{"compound": "WHfO4", "space_group": "Pmn21", "system": "(100) surface plane, 9.1 Å film", "method": "PET-MAD-S 1.6 (machine-learned potential)", "surface energy [J/m2]": 1.23}